Task: estimate the r2SCAN result for an O vacancy holding one H (charge 0; as H on metal; the missing O was bonded to 2 Ga and 1 Zn; nearest metals Zn at 1.6 Å, Ga at 2.0 Å, Ga at 2.6 Å, Ga at 3.2 Å and Zn at 3.2 Å) in amorphous gallium zinc oxide with an atomic Ga:Zn ratio of 1:2 (remark: not checked against measurements; a learned potential made the glass; it may ionize in a larger cell; this form is never the stable one in HSE06).
Answer: standard deviation of the whole ESR pattern from In, Ga and H hyperfine splittings 69.8 mT, standard deviation of the whole ESR pattern from In, Ga and H hyperfine splittings (without the nucleus that adds most) 5.5 mT and participation ratio of the spin (as a share of a cell of about 160 atoms) 0.054

Task: estimate the r2SCAN result for an O vacancy with one H 2.7 Å away (charge 0; as H on metal; the missing O was bonded to 1 In, 1 Ga and 2 Zn; the metals nearest to the vacant site are Ga at 1.7 Å, In at 2.0 Å, Zn at 2.8 Å, Zn at 3.0 Å and Zn at 3.0 Å) in amorphous phase of In-Ga-Zn-O with 3:1:2 cation stoichiometry (remark: not checked against measurements; a learned potential made the glass; it may ionize in a larger cell; this form is never the stable one in HSE06).
Answer: standard deviation of the whole ESR pattern from In, Ga and H hyperfine splittings 84.5 mT, standard deviation of the whole ESR pattern from In, Ga and H hyperfine splittings (without the nucleus that adds most) 43.4 mT and participation ratio of the spin (as a share of a cell of about 170 atoms) 0.044

Q: What does HSE06 on r²SCAN geometries give for an O vacancy holding one H (charge 0; as H on metal; the missing O was bonded to 2 Ga and 1 Zn; nearest metals Ga at 1.8 Å, Ga at 1.8 Å, Zn at 2.2 Å, Ga at 3.0 Å and Zn at 3.1 Å) in amorphous Ga-Zn oxide (Ga:Zn = 2:1) (remark: not checked against measurements; a learned potential made the glass; this form is never the stable one in HSE06)?
A: The standard deviation of the whole ESR pattern from In, Ga and H hyperfine splittings is 168.0 mT, the standard deviation of the whole ESR pattern from In, Ga and H hyperfine splittings (without the nucleus that adds most) is 2.6 mT and the participation ratio of the spin (as a share of a cell of about 170 atoms) is 0.019.

Q: What does LAK on r²SCAN geometries give for an O vacancy holding one H (charge 0; with one electron trapped on metals) in amorphous indium gallium oxide with an atomic In:Ga ratio of 2:1 (remark: not checked against measurements; a learned potential made the glass; such forms are almost never the stable ones; most sites may ionize in a larger cell; some sites aren't minima in HSE06; some sites have a separate and much higher structure than the next lower charge's)?
A: The standard deviation of the whole ESR pattern from In, Ga and H hyperfine splittings (mean over 6 sites) is 386.2 mT, the standard deviation of the whole ESR pattern from In, Ga and H hyperfine splittings (lowest of 6 sites) is 97.0 mT, the standard deviation of the whole ESR pattern from In, Ga and H hyperfine splittings (highest of 6 sites) is 581.0 mT and the scatter (1σ) of the standard deviation of the whole ESR pattern from In, Ga and H hyperfine splittings (over 6 sites) is 175.7 mT.

Task: estimate the r2SCAN result for an O vacancy holding one H (charge 0; as H on metal; the missing O was bonded to 3 In; nearest metals In at 2.0 Å, In at 2.0 Å, In at 2.3 Å, Zn at 2.8 Å and Zn at 3.0 Å) in amorphous In-Ga-Zn oxide (In:Ga:Zn = 4:2:3) (remark: not checked against measurements; a learned potential made the glass; it may ionize in a larger cell; this form is never the stable one in HSE06).
Answer: standard deviation of the whole ESR pattern from In, Ga and H hyperfine splittings 42.1 mT, standard deviation of the whole ESR pattern from In, Ga and H hyperfine splittings (without the nucleus that adds most) 28.0 mT and participation ratio of the spin (as a share of a cell of about 170 atoms) 0.051

Q: What does LAK on r²SCAN geometries give for an O vacancy with one H 2.9 Å away (charge 0; as H on metal; the missing O was bonded to 3 In; the metals nearest to the vacant site are In at 2.1 Å, In at 2.5 Å, In at 2.6 Å, Ga at 2.7 Å and Ga at 3.1 Å) in amorphous In-Ga-Zn oxide (In:Ga:Zn = 2:1:3) (remark: not checked against measurements; a learned potential made the glass; the structure isn't a minimum in HSE06; it may ionize in a larger cell; this form is never the stable one in HSE06)?
A: The standard deviation of the whole ESR pattern from In, Ga and H hyperfine splittings is 490.1 mT, the standard deviation of the whole ESR pattern from In, Ga and H hyperfine splittings (without the nucleus that adds most) is 23.1 mT and the participation ratio of the spin (as a share of a cell of about 160 atoms) is 0.037.

Task: estimate the LAK on r²SCAN geometries result for an O vacancy holding one H (charge 0; as H on metal; the missing O was bonded to 1 In and 2 Zn; nearest metals Zn at 1.8 Å, Zn at 1.9 Å, In at 2.7 Å, Zn at 3.2 Å and Zn at 3.7 Å) in amorphous indium zinc oxide with an atomic In:Zn ratio of 1:1 (remark: not checked against measurements; a learned potential made the glass; this form is never the stable one in HSE06).
Answer: standard deviation of the whole ESR pattern from In, Ga and H hyperfine splittings 3.9 mT, standard deviation of the whole ESR pattern from In, Ga and H hyperfine splittings (without the nucleus that adds most) 2.8 mT and participation ratio of the spin (as a share of a cell of about 160 atoms) 0.041

Task: estimate the r2SCAN result for an O vacancy with one H 2.9 Å away (charge 0; as H on metal; the missing O was bonded to 3 In and 1 Ga; the metals nearest to the vacant site are In at 1.8 Å, In at 2.2 Å, Ga at 2.2 Å, In at 3.4 Å and In at 3.6 Å) in InGaZnO4 in the amorphous phase (remark: not checked against measurements; a learned potential made the glass; it may ionize in a larger cell; this form is never the stable one in HSE06).
Answer: standard deviation of the whole ESR pattern from In, Ga and H hyperfine splittings 242.7 mT, standard deviation of the whole ESR pattern from In, Ga and H hyperfine splittings (without the nucleus that adds most) 144.6 mT and participation ratio of the spin (as a share of a cell of about 170 atoms) 0.067

Task: estimate the LAK on r²SCAN geometries result for an O vacancy with one H 3.4 Å away (charge 0; as H on metal; the missing O was bonded to 1 Ga and 3 Zn; the metals nearest to the vacant site are Zn at 1.7 Å, Ga at 1.8 Å, Zn at 2.0 Å, In at 3.2 Å and Ga at 3.5 Å) in amorphous phase of In-Ga-Zn-O with 3:2:1 cation stoichiometry (remark: not checked against measurements; a learned potential made the glass; this form is never the stable one in HSE06).
Answer: standard deviation of the whole ESR pattern from In, Ga and H hyperfine splittings 67.9 mT, standard deviation of the whole ESR pattern from In, Ga and H hyperfine splittings (without the nucleus that adds most) 6.8 mT and participation ratio of the spin (as a share of a cell of about 170 atoms) 0.041

Q: What does LAK on r²SCAN geometries give for an O vacancy holding one H (charge 0; as H on metal; the missing O was bonded to 3 Ga; nearest metals Ga at 1.8 Å, Ga at 1.9 Å, Ga at 2.5 Å, Ga at 3.0 Å and Zn at 3.0 Å) in amorphous gallium zinc oxide with an atomic Ga:Zn ratio of 5:1 (remark: not checked against measurements; a learned potential made the glass; this form is never the stable one in HSE06)?
A: The standard deviation of the whole ESR pattern from In, Ga and H hyperfine splittings is 66.1 mT, the standard deviation of the whole ESR pattern from In, Ga and H hyperfine splittings (without the nucleus that adds most) is 22.9 mT and the participation ratio of the spin (as a share of a cell of about 170 atoms) is 0.042.

Task: estimate the HSE06 on r²SCAN geometries result for an O vacancy holding one H (charge 0; with one electron trapped on metals) in amorphous gallium zinc oxide with an atomic Ga:Zn ratio of 1:1 (remark: not checked against measurements; a learned potential made the glass; such forms are almost never the stable ones; some sites may ionize in a larger cell; some sites aren't minima in HSE06).
Answer: standard deviation of the whole ESR pattern from In, Ga and H hyperfine splittings (mean over 33 sites) 74.4 mT, standard deviation of the whole ESR pattern from In, Ga and H hyperfine splittings (lowest of 33 sites) 1.8 mT, standard deviation of the whole ESR pattern from In, Ga and H hyperfine splittings (highest of 33 sites) 175.3 mT and scatter (1σ) of the standard deviation of the whole ESR pattern from In, Ga and H hyperfine splittings (over 33 sites) 51.7 mT

Q: What does HSE06 on r²SCAN geometries give for an O vacancy with one H 3.3 Å away (charge 0; as H on metal; the missing O was bonded to 3 Ga; the metals nearest to the vacant site are Ga at 1.4 Å, Ga at 1.8 Å, Ga at 2.2 Å, Ga at 3.2 Å and Ga at 3.6 Å) in amorphous indium gallium oxide with an atomic In:Ga ratio of 1:5 (remark: not checked against measurements; a learned potential made the glass; this form is never the stable one in HSE06)?
A: The standard deviation of the whole ESR pattern from In, Ga and H hyperfine splittings is 74.5 mT, the standard deviation of the whole ESR pattern from In, Ga and H hyperfine splittings (without the nucleus that adds most) is 19.1 mT and the participation ratio of the spin (as a share of a cell of about 180 atoms) is 0.039.